First-principles data

| formula | system | theory | remark | result |
|---|---|---|---|---|
| bilayer of α-In2Se3-type In2Te3 (fourfold side down) sliding from AbBcA BaAcB to AbBcA CbBaC stacking | stacking listed bottom to top, anions in uppercase | optB86b-vdW | not checked against measurements; a layer's own planes slip at some shifts, so it may keep its form only by symmetry | lattice constant (fixed at the lone layer's) 4.336 Å |
| bilayer of GaSe-type Ga2SSe (Se-Ga-Ga-S from the bottom) on GaSe sliding from AbbA BaaB to AbbA CbbC stacking | stacking sequence read from the bottom up, capital letters denote anions, lattice-matched by strain | LDA | not checked against measurements | lattice constant 3.662 Å; change in the electrostatic potential step (vacuum above minus below) 1.4 mV; switchable 2D polarization (half the magnitude of the change in the vertical dipole per area) 0.006 pC/m; sliding barrier (out of AbbA BaaB stacking) 14.87 meV per unit cell; sliding barrier per area (out of AbbA BaaB stacking) 1.281 meV/Å²; sliding barrier (out of AbbA CbbC stacking) 11.13 meV per unit cell |
| 6-layer stack of BN in Ab Ca Ab Bc Ab Bc stacking | stacking listed bottom to top, anions in uppercase | rev-vdW-DF2 | not checked against measurements | lattice constant (fixed at the lone layer's) 2.509 Å; electrostatic potential step (vacuum above minus below) 141.8 mV; out-of-plane 2D polarization (positive upward) 1.256 pC/m |
| antiparallel bilayer of GaSe-type AlSe on HfSe2 sliding from AbC AccA to AbC BaaB stacking | stacking sequence read from the bottom up, capital letters denote anions, lattice-matched by strain | optB86b-vdW | not checked against measurements | lattice constant 3.740 Å; change in the electrostatic potential step (vacuum above minus below) -85.1 mV; switchable 2D polarization (half the magnitude of the change in the vertical dipole per area) 0.377 pC/m |
| antiparallel bilayer of H-WTe2 on SnS2 sliding from AbC AcA to AbC BaB stacking | stacking sequence read from the bottom up, capital letters denote anions, lattice-matched by strain | rev-vdW-DF2 | not checked against measurements | lattice constant 3.596 Å |
| a parallel bilayer of H-WTe2 sliding from AbA BcB to AbA CaC stacking | sites lettered from the bottom, anions in capitals | r2SCAN+rVV10 | - | lattice constant (fixed at the lone layer's) 3.541 Å |
| Ga2SSe2 quintuple layer of α-In2Se3 type (Se-Ga-S-Ga-Se from the top) | relaxed from a polar start, tetrahedral metal below and octahedral metal above | r²SCAN | not checked against measurements; another form is lower than the polar one | lattice constant 3.748 Å; thickness between its outer atomic planes 6.09 Å; height of the middle anion above the metals' mean 0.342 Å; out-of-plane 2D polarization (positive upward) -12.07 pC/m; electrostatic potential step (vacuum above minus below) -1.364 V |
| parallel bilayer of CdI2-type ZnBr2 on PtSe2 sliding from AbC AbC to AbC BcA stacking | stacking sequence read from the bottom up, capital letters denote anions, lattice-matched by strain | r2SCAN+rVV10 | not checked against measurements | lattice constant 3.701 Å; biaxial strain of the PtSe2 layer 0.36 %; biaxial strain of the CdI2-type ZnBr2 layer -0.63 %; change in the electrostatic potential step (vacuum above minus below) -58.5 mV; switchable 2D polarization (half the magnitude of the change in the vertical dipole per area) 0.259 pC/m; interlayer binding energy (in AbC BcA stacking) 15.12 meV/Å² |
| bilayer of boron phosphide on MoSSe (S-Mo-Se from the bottom) sliding from AbA Ba to AbA Cb stacking | stacking sequence read from the bottom up, capital letters denote anions, lattice-matched by strain | r2SCAN+rVV10 | not checked against measurements | lattice constant 3.216 Å; biaxial strain of the MoSSe (S-Mo-Se from the bottom) layer -0.62 %; magnitude of the electrostatic potential step across a lone MoSSe layer on this lattice 0.747 V; biaxial strain of the boron phosphide layer 0.53 %; change in the electrostatic potential step (vacuum above minus below) 86.8 mV; switchable 2D polarization (half the magnitude of the change in the vertical dipole per area) 0.384 pC/m |
| a 6-layer stack of WS2 in AbA CaC BcB CaC AbA BcB stacking | sites lettered from the bottom, anions in capitals | rev-vdW-DF2 | not checked against measurements | lattice constant (fixed at the lone layer's) 3.170 Å; electrostatic potential step (vacuum above minus below) -61.1 mV; out-of-plane 2D polarization (positive upward) -0.541 pC/m |
| a bilayer of α-In2Se3-type Al2Te3 (fourfold side up) on α-In2Se3-type Al2Te3 (fourfold side down) sliding from AbBcA BaCcB to AbBcA CbAaC stacking | sites lettered from the bottom, anions in capitals | r2SCAN+rVV10 | not checked against measurements | lattice constant (fixed at the lone layer's) 4.085 Å; magnitude of the electrostatic potential step across a lone α-In2Se3-type Al2Te3 layer on this lattice 1.431 V; change in the electrostatic potential step (vacuum above minus below) -83.4 mV; switchable 2D polarization (half the magnitude of the change in the vertical dipole per area) 0.369 pC/m; interlayer binding energy 15.77 meV/Å²; peak interlayer shear stress 278 MPa |
| a bilayer of GaSe-type Ga2SSe (S-Ga-Ga-Se from the bottom) sliding from AbbA BccB to AbbA CaaC stacking | sites lettered from the bottom, anions in capitals | LDA | not checked against measurements | lattice constant (fixed at the lone layer's) 3.620 Å; change in the electrostatic potential step (vacuum above minus below) 48.9 mV; switchable 2D polarization (half the magnitude of the change in the vertical dipole per area) 0.217 pC/m; sliding barrier (out of AbbA BccB stacking) 15.65 meV per unit cell; sliding barrier per area (out of AbbA BccB stacking) 1.379 meV/Å²; sliding barrier (out of AbbA CaaC stacking) 11.93 meV per unit cell |
| two-layer WSSe stack with atomic planes S, W, Se, Se, W, S from bottom to top, under interlayer sliding from AbA BcB into AbA CaC stacking | 8 GPa out-of-plane compression, bottom-to-top site notation, anions capitalized | optB86b-vdW | not checked against measurements | lattice constant (fixed at the lone layer's) 3.232 Å; change in the electrostatic potential step (vacuum above minus below) 215.4 mV; switchable 2D polarization (half the magnitude of the change in the vertical dipole per area) 0.953 pC/m; 2D elastic constant C11 of one layer 138.3 N/m; 2D elastic constant C12 of one layer 26.7 N/m |
| a 6-layer stack of MoS2 in AbA BcB AbA BcB CaC AbA stacking | sites lettered from the bottom, anions in capitals | LDA | not checked against measurements | lattice constant (fixed at the lone layer's) 3.120 Å; electrostatic potential step (vacuum above minus below) -251.1 mV; out-of-plane 2D polarization (positive upward) -2.223 pC/m |
| AlInSeTe2 in a single α-In2Se3-type layer with bottom-up stacking Te, Al, Se, In, Te | relaxed from a polar start, tetrahedral metal below and octahedral metal above | r2SCAN+rVV10 | - | lattice constant 4.164 Å |